* CuAgHgSnSe2Te2 (space group C2, monoclinic): r2SCAN mean interatomic distance between silver and its 4 nearest neighbouring atoms 2.716 angstrom, mean interatomic distance between copper and its 4 nearest neighbouring atoms 2.489 angstrom
* Y2ScRh3 (space group P4/mmm, tetragonal): PBEsol electrical resistivity at 300 K 5.6 uOhm cm
* Sr2Hf3S8 (space group C2/m), at 6 GPa: PBEsol ε_s 18.9
* HfPtZn (space group Cmcm, orthorhombic): rMS-RPBEl formation energy from the elements -0.88 eV per atom